Calculated properties

| Crystal | Space group | Case | Method | Remark | Result |
|---|---|---|---|---|---|
| Cr₂Ti₂C₃N | R3̄m, no. 166 | neutral Va_{Ti} defect, 32-site supercell, all Δμ = 0 relative to the elemental phases | PBEsol | doubtful: the cells may be in different spin or electronic states, so their differences needn't come from the stated change | formation energy 5.1 eV |
| CsCaMnCl6 | C2 | (100) surface, 6.9 Å film | LDA | - | largest spin moment on one atom 3.675 μB |
| NbHfVC₃ | P3m1, no. 156 | neutral Va_{V} defect, 24-site supercell, all Δμ = 0 relative to the elemental phases | HSE06 | doubtful: it includes the strain energy of another functional's geometry | formation energy 6.3 eV |
| CuIr | Fddd, no. 70 | - | PBEsol | - | bulk modulus 271 GPa |
| SrHF | P4/nmm, no. 129 | O_{F} defect, 1 of 8 replaced | optB86b-vdW | doubtful: the moment doesn't fit the electron count, so bands are partly filled on this k-mesh | net spin moment of the cell 0.532 μB; largest spin moment on one atom 0.081 μB |
| D024 Pt₃Ti | P6₃/mmc, no. 194 | Bi_{Pt} defect (site 1 of 2), 1 of 24 replaced | HSE06 | - | density of states within about 0.4 eV of the Fermi level 0.334 states/eV per atom |
| MoNa₃Cl₆ | P3̄1c, no. 163 | neutral Va_{Na} defect (site 1 of 2), simulation box of 40 atoms | HSE06 | - | theoretical gap between filled and empty levels 1.036 eV; net spin moment of the cell 11 μB; largest spin moment on one atom 2.330 μB |
| pseudobrookite TiSc₂O₅ | - | (001)-oriented surface, thickness t = 15.0 Å | MACE-MPA-0 (machine-learned potential) | - | surface energy 1.1 J/m2 |
| sanmartinite (WZnO₄) | - | Si_{W} defect, 1 of 4 replaced | HSE06 | doubtful | theoretical widest gap near the Fermi level 2.361 eV |
| Zn₂Cd₆SSe₇ | P3m1, no. 156 | neutral Va_{Se} defect (site 4 of 7), 48-site supercell, all Δμ = 0 relative to the elemental phases | r2SCAN | - | formation energy 2.9 eV |
| Y2Rh3Ge | R-3m | Ca substituting for Y, 1 in 8 | r2SCAN | - | substitution energy 0.7 eV |
| Pb₂RuNaO₆ | P2₁/c, no. 14 | (001)-oriented surface, thickness t = 4.0 Å | PBEsol+DMFT | - | largest lasting moment of a d shell in the paramagnet 0.643 μB; largest instantaneous moment of a d shell 1.730 μB |
| Au₂Pd | R3̄m, no. 166 | (101̄1)-oriented surface, thickness t = 3.7 Å | HSE06 | doubtful | work function 5.0 eV |
| RhTeCl | C2/m | sheet, 1 layer | PBEsol+DMFT | - | largest lasting moment of a d shell in the paramagnet 0.034 μB; largest instantaneous moment of a d shell 1.147 μB |
| CuGdO₂ | - | film, in (112̄0) orientation,, ~7 Å thick, indexed on the ordered crystal's axes, outermost Gd replaced by Co | HSE06 | - | net magnetic moment 1.4 μB/atom |
| RhIrLaAs₂ | P4/nmm, no. 129 | (100)-oriented surface, thickness t = 4.3 Å | rev-vdW-DF2 | - | density of states within about 0.2 eV of the Fermi level 0.442 states/eV per atom |
| GaScO₃ | C2/c, no. 15 | (001)-oriented surface, thickness t = 10.6 Å | MACE-MPA-0 (machine-learned potential) | - | surface energy 1.2 J/m2 |
| Cd₄Rb₄O₂Se₃S | P1, no. 1 | - | PBEsol | - | formation energy -1.0 eV/atom |
| Al₄In₄P₃As₅ | Cm, no. 8 | Cd_{In} defect (site 2 of 4), 1 of 8 replaced | HSE06 | doubtful: the k-mesh, or the interpolation on it, may be too coarse | theoretical widest gap near the Fermi level 1.439 eV |
| Zn₃Mg₂SSe₄ | Imm2, no. 44 | - | HSE06 | - | theoretical smallest direct gap 2.797 eV |
| VTi₂Si₃ | Amm2, no. 38 | - | HISS | - | theoretical band gap 0.0 eV |
| AlInV₄C₂ | P6̄m2, no. 187 | - | HSEsol | - | theoretical band gap 0.0 eV |
| AgBaAsTe₃ | P2₁/m, no. 11 | (110)-oriented surface, thickness t = 3.9 Å | TM | doubtful: it includes the strain energy of another functional's geometry | surface energy 0.4 J/m2 |
| Bi₅HfLa₃ | P6₃/mcm, no. 193 | Sr_{La} defect, 1 of 12 replaced | r2SCAN | - | density of states within about 0.4 eV of the Fermi level 0.320 states/eV per atom |
| ScRuSi | P-62m | Bi substituting for Si (9-fold site), 1 in 9 | r2SCAN | - | substitution energy 1.8 eV |
| Au₅Hf | C2/m, no. 12 | (010)-oriented surface, thickness t = 7.9 Å | PBEsol | doubtful | density of states within about 0.2 eV of the Fermi level 0.433 states/eV per atom |
| Cs₅Br₃I₂ | C2/m, no. 12 | S_{I} defect, 1 of 6 replaced | DD-r2SCANH | doubtful | theoretical widest gap near the Fermi level 4.427 eV |
| Zn₃MgCa₂ | P6₃/mmc, no. 194 | Cu_{Mg} defect, 1 of 6 replaced | HSE06 | - | substitution energy 0.1 eV |
| SnPbTe₂ | - | film, in (112̄0) orientation,, ~9 Å thick ({110} of the parent cubic lattice) | r2SCAN | - | electron affinity 3.8 eV |
| Ba3Ga4Si2 | C2/m | - | r2SCAN | - | formation energy -0.6 eV/atom |
| Sn₃TiS₈ | P2/m, no. 10 | 2D form, 2-layer-thick film | LDA | - | hole mass (harmonic mean over directions) 0.293 m_e |
| WZrO₄ | I4₁/amd, no. 141 | - | r2SCAN-L | - | density of states within about 0.4 eV of the Fermi level 0.675 states/eV per atom |